Simulation summary

Calculations on Cs2NdTbS4 (P-3m1) with r2SCAN+rVV10 yield an atomic volume of 30 Å3/atom.
With r2SCAN meta-GGA, we obtain for Li3PrSb2 (P-3m1) an atomic volume of 23 Å3/atom.
With r2SCAN meta-GGA, we obtain for tetragonal Al3Zn5Dy (I4/mmm, #139) an atomic volume of 16 Å3/atom.
Calculations on monoclinic CeTl2GeSe4 (P2/m, #10) with r2SCAN+rVV10 yield an atomic volume of 28 Å3/atom.
Calculations on orthorhombic AlTb2 (Pnma, #62) with r2SCAN meta-GGA yield an atomic volume of 27 Å3/atom.
Calculations on hexagonal Sn3CoZr5 (P63/mcm, #193) with r2SCAN meta-GGA yield an atomic volume of 21 Å3/atom.
Calculations on rhombohedral Y3Li4SbSe8 (R-3m, #166) with r2SCAN meta-GGA yield an atomic volume of 23 Å3/atom.
With r2SCAN meta-GGA, we obtain for tetragonal BiNbHf2 (P4/mmm, #123) an atomic volume of 21 Å3/atom.
Calculations on CaMgGe2O6 (C2/c) with r2SCAN meta-GGA yield an atomic volume of 12 Å3/atom.
With r2SCAN meta-GGA, we obtain for triclinic Nb2Sr6O11 (P1, #1) an atomic volume of 15 Å3/atom.
With r2SCAN meta-GGA, we obtain for tetragonal Pt3LaAs (P4/nmm, #129) an atomic volume of 19 Å3/atom.
Calculations on Ti4CoPd3 (P4/mmm) with r2SCAN meta-GGA yield an atomic volume of 15 Å3/atom.